Simulation summary

LDA run on YTaSe4 (space group C2/c) (remark: doubtful: it includes the strain energy of another functional's geometry) finished: enthalpy of formation = -1.14 eV atom⁻¹
r²SCAN run on RuHfSc4 (space group P4/mmm, #123), Y substituting for Sc (13-fold site), 1 in 16 finished: lattice constant a = 3.246 Å, lattice parameter c = 12.66 Å, mean dopant–neighbour distance over the 13 closest atoms = 3.193 Å, relative change in mean atomic volume = 1.483 %
r2SCAN+D3(BJ) run on AlHfSr2O6 (space group Fm-3m, #225) finished: N(E) within ~0.4 eV of EF = 0.503 states/eV per atom
PBEsol run on Sc6O5 (space group C2/m, #12), (010) slab, 4.7 Å film finished: workfunction = 2.88 eV